Calculated properties

1. CoRuIrMgC (No. 25), superlattice, 2/2 stacking: PBEsol density 10.62 g/cm³, mean distance to the nearest neighbour 2.101 Å, lattice constant a 3.752 Å, lattice constant b 4.023 Å, lattice constant c 8.047 Å, mean distance from Ru to its 2 nearest neighbours 2.003 Å
2. IrRhSi2 (Pmn21), 2 + 2 superlattice: r2SCAN density 10.49 g/cm³, mean distance to the nearest neighbour 2.409 Å, lattice constant a 3.148 Å, lattice constant b 11.11 Å, lattice constant c 6.357 Å, mean distance from Ir to its 6 nearest neighbours 2.471 Å